amorphous InGaZnO4, O atom (bonded to 2 In and 2 Zn at 1.91 to 2.33 Å), defect-free, quenched sample 5 by LAK on r2SCAN geometries (remark: such values missed their lab check; a learned potential made the glass) → NQCC C_Q for ¹⁷O -2.72 MHz